DFT results

1. YCuOS (P4/nmm), at 5 GPa: r2SCAN lowest q = 0 optical phonon frequency ν_opt (minus sign if imaginary) 68.69 cm⁻¹, one-third of the trace of the high-frequency dielectric tensor 6.531, directionally averaged long-wavelength refractive index 2.556, birefringence n_∥ − n_⊥ relative to the optic axis -0.202
2. dialuminum triselenide (Cc): r2SCAN (remark: without LO-TO splitting) highest optical phonon frequency at Γ 425 cm⁻¹
3. AgAuCuSbTe4 (P222): PBEsol (remark: without LO-TO splitting) highest optical phonon frequency at Γ 157 cm⁻¹
4. stannic sulfide (Ibam): r²SCAN+D3(BJ) ρ_calc 3.489 g/cm³, mean nearest-neighbour distance 2.416 Å, a 6.256 Å, unit cell dimension b 8.638 Å, lattice parameter c 6.442 Å, mean distance between the tin site and the 4 closest atoms 2.416 Å; vs measured: SnS2 (α): density 4.5 g/cm³
5. Ni2InSn (P-6m2): PBEsol near-Fermi-level density of states (DOS, window half-width ≈ 0.4 eV) 0.510 states/eV per atom, frequency of the highest optical mode at Γ in the computed cell 243.0 cm⁻¹
6. Mg3Zn2Se2Te3 (Imm2): r2SCAN (remark: without LO-TO splitting) highest optical phonon frequency at Γ 314 cm⁻¹
7. Mg2Cd3S5 (Imm2), ε_biax = +2% in the (100) plane: HSE06 calculated bandgap energy 2.57 eV
8. Sc2TeS (P63/mmc): LDA (remark: without LO-TO splitting) highest optical phonon frequency at Γ 371 cm⁻¹
9. CuSeO3 (P-1): PBEsol+DMFT (remark: not the ground state) max. long-lived d moment (PM state) 0.865 μB, instantaneous d-shell moment (maximum over sites) 0.944 μB
10. ScRhPdCd (F-43m): PBEsol+SOC near-Fermi-level density of states (DOS, window half-width ≈ 0.2 eV) 0.550 states/eV per atom
11. Hg2PbGeP4 (I-4): r2SCAN ρ_calc 6.777 g/cm³, mean nearest-neighbour distance 2.436 Å, a 5.857 Å, lattice parameter c 11.50 Å, mean distance between the lead site and the 4 closest atoms 2.624 Å
12. Mg2Cd3S3Te2 (R3m), +1.6% uniaxial strain along [11-20]: HSE06 a 4.294 Å, lattice parameter c 52.78 Å, ρ_calc 4.309 g/cm³, mean nearest-neighbour distance 2.573 Å, min. S–1NN distance 2.447 Å, largest S–ligand distance in the first coordination shell 2.609 Å
13. Y6WO12 (R-3): WC calculated bandgap energy 3.24 eV
14. BaAuGa3 (I4mm): PBEsol volume per atom 22.0 A^3/atom
15. Ni3Ga2Al (P-3m1): r2SCAN volume per atom 11.8 A^3/atom
16. Mg3ZrRh4 (P4/mmm): MACE-MPA-0 (machine-learned potential) Hill shear modulus 62.59 GPa, Young's modulus E in the Hill approximation 161.8 GPa, elastic constant C11 225.4 GPa, elastic constant C12 74.27 GPa, elastic constant C13 98.56 GPa, elastic constant C33 179.8 GPa
17. KLiPdCl6 (P312): r²SCAN+D3(BJ) (remark: doubtful) effective mass of electrons 5.00 m₀
18. rutile tin(IV) oxide, shear strain of +1.2% between the [001] and [110] directions: PBEsol strain energy E_s 0.490 meV per atom, shear stress 1.074 GPa
19. sodium indate (R-3m): PBEsol volume per atom 12.5 A^3/atom
20. Mn2FeSi (Pmmm): PET-OMat-S (machine-learned potential) bulk modulus B_0 219 GPa
21. Al3BN2P2 (P-4m2), 12 GPa: PBEsol (remark: doubtful: the gap is so narrow that the bands may be crossed or inverted) calculated bandgap energy 0.05 eV
22. TiMnIr8 (P4/m): PET-OMat-S (machine-learned potential) bulk modulus B_0 263 GPa
23. rock-salt InAs (Fm-3m), -1% biaxial strain in the (001) plane: HISS lowest q = 0 optical phonon frequency ν_opt (minus sign if imaginary) 86.68 cm⁻¹
24. SrAuAs (P-6m2), lattice fixed to that of SrAuP: HISS calculated bandgap energy 0.00 eV
25. SrZn2PtGe (I4mm): PBEsol lowest q = 0 optical phonon frequency ν_opt (minus sign if imaginary) 65.52 cm⁻¹, phonon resistivity ρ_ph perpendicular to c at T = 300 K 24.27 μΩ-cm, phonon-limited resistivity along the c axis at 300 K 14.87 μΩ-cm, electron-phonon coupling constant λ 0.425, electronic mean free path ℓ at 300 K 8.781 nm
26. Fr2CuAgS3O (Cm): PBEsol volume per atom 33.2 A^3/atom
27. CaN2Cl2 (C2/m), +0.8% biaxial strain in the (001) plane: MACE-MPA-0+D3(BJ) (machine-learned potential) (remark: without LO-TO splitting) highest optical phonon frequency at Γ 2393 cm⁻¹
28. K4NaAg3O4 (I-42m): HSE06 calculated bandgap energy 1.58 eV
29. Sn4Te4SeS (P2/m): r²SCAN+rVV10 near-Fermi-level density of states (DOS, window half-width ≈ 0.4 eV) 0.420 states/eV per atom, frequency of the highest optical mode at Γ in the computed cell 181.7 cm⁻¹, mixing energy relative to Sn2Te2Se and Sn2Te2S in the R-3m structure 2.209 meV per atom
30. 3R-molybdenum(IV) selenide, under uniaxial strain of -1% in the [11-20] direction: GFN1-xTB (tight binding) (remark: doubtful: it relaxed to a cell whose proportions differ from the given one's by over 8%) strain energy E_s 0.745 meV per atom, applied uniaxial stress (σ > 0 for tension) -1.209 GPa
31. Sc2RhNi (P4/mmm), lattice fixed to that of Sc2RhPd: r²SCAN+rVV10 near-Fermi-level density of states (DOS, window half-width ≈ 0.2 eV) 0.494 states/eV per atom, mean Fermi speed 5.306 10⁵ m/s
32. Ta2SiP (P4mm): PBEsol Debye temperature derived from elastic moduli 393.2 K